{"formula": "Ga3Al3N5As", "sg": "P3m1", "case": "neutral Al vacancy (site 3 of 3), 48-atom cell", "xc": "r2SCAN", "displacement d_max of the most displaced host atom [Å]": 0.387}
{"formula": "La5Ru2Ga", "sg": "Fmmm, no. 69", "case": "Pb substituting for Ga (PbGa), 1 of 4 replaced", "xc": "r2SCAN", "remark": "doubtful: the cells may differ in a second way, such as a distortion that only some of them made, so their differences needn't come from the stated change", "substitution energy E_sub [eV]": -0.67}
{"formula": "TaWMo2Se8", "sg": "Imm2", "case": "Nb substituting for Mo, 1 in 4", "xc": "LDA", "remark": "doubtful: it includes the strain energy of another functional's geometry", "substitution energy E_sub [eV]": -0.62}
{"formula": "LiH3N3C3O3Cl", "sg": "R3m", "case": "S substituting for Cl, 1 in 4", "xc": "PBEsol", "net spin magnetisation per cell [Bohr magnetons]": 1, "highest spin magnetic moment among all atomic sites [Bohr magnetons]": 0.488}
{"formula": "ordered Cd0.8Hg0.2S0.8Se0.2", "sg": "Imm2, no. 44", "xc": "HSE06", "mean atomic volume [Å³ per atom]": 26.3}
{"formula": "MgCu2P2O8", "sg": "P1, no. 1", "case": "neutral P self-interstitial (P_i), 26-atom supercell, elemental reference states", "xc": "GAM", "remark": "doubtful: it includes the strain energy of another functional's geometry", "defect formation energy [eV]": 2.25}
{"formula": "Sr2CdSb2", "sg": "Cmc2_1, no. 36", "case": "(010) slab, film 8.8 angstroms in thickness", "xc": "r2SCAN", "ionization energy [eV]": 3.07}
{"formula": "PtRh3Al4", "sg": "Im-3m, no. 229", "xc": "MACE-MPA-0 (machine-learned potential)", "remark": "doubtful: the cell is unstable against strain in DFT", "Voigt–Reuss–Hill shear modulus [GPa]": 67.67, "Young's modulus (Voigt–Reuss–Hill average) [GPa]": 182.0, "Poisson's ratio (Hill)": 0.344, "polycrystalline P-wave velocity [km/s]": 5.561, "transverse wave speed cT in a polycrystalline solid [km/s]": 2.709, "Debye temperature from elastic wave velocities [K]": 378.0}